Simulation summary

Be1 Ca1 F4 (space group I41/amd) was studied in r2SCAN, where its formation energy equals -3.9 eV/atom.
Within r2SCAN, Mo3O2S6 (space group P321) is found to have an electronic permittivity by r2SCAN of 9.78.
The (010) surface of Mg2Cu2GaAl (space group Cmcm) was studied in r2SCAN (remark: on (010), nearest to Cu), where its barrier to splitting gaseous H2 in r2SCAN equals 0.66 eV, its transition-state energy for splitting H2 in r2SCAN equals 0.66 eV and its energy of H2's fragments side by side in r2SCAN equals -0.22 eV.
Within r2SCAN, LiSrPd (space group P63/mmc) is found to have a density of 4.62 g/cm³, an energy above competing phases of 43 meV/atom, a cohesive energy of 2.87 eV/atom and a states at Fermi level of 0.48 per eV per atom.
Bi2 O6 Sr1 (space group P-31m) was studied in r2SCAN, where its density equals 6.92 g/cm³, its energy above competing phases equals 21 meV/atom and its cohesive energy equals 4.09 eV/atom.
Within HSE06, H18 Mg8 Os3 Si1 (space group Pm-3m) is found to have a theoretical band gap of 3.1 eV.
Within HSE06, Ge1 K4 O4 (space group P-1) is found to have a theoretical band gap of 4.5 eV.
Within r2SCAN, La3Cu4Pb4 (space group Immm) is found to have a volume of 24 Å³/atom.
Within r2SCAN, a neutral nitrogen vacancy in La5 N9 Si3 (space group Cmce) is found to have a change of the net moment by a vacancy of 0.00 μB.
Al1 Cd1 In1 Te4 (space group I-4) was studied in HSE06+D3, where its net magnetic moment equals 0.0 μB/atom.
La1 Ni1 O6 Sb1 (space group P312) was studied in r2SCAN+rVV10, where its formation energy equals -2.1 eV/atom.
Within r2SCAN, Co2 Si2 Sm1 (space group I4/mmm) is found to have a volume of 15 Å³/atom.
Within r2SCAN, Ge1 Ir3 Sr2 (space group R-3m) is found to have a density of 11.98 g/cm³, a cohesive energy of 5.22 eV/atom and a states at Fermi level of 0.53 per eV per atom.
Within r2SCAN, As4 Pa1 U1 (space group P21/m) (remark: the magnetic order is undecided) is found to have a net magnetic moment of 0.0 μB/atom.
Within r2SCAN, Na3 O4 P1 (space group R3c) is found to have a net magnetic moment of 0.0 μB/atom.
Ni4 P1 Si1 (space group P4/mmm) was studied in r2SCAN, where its volume equals 12 Å³/atom.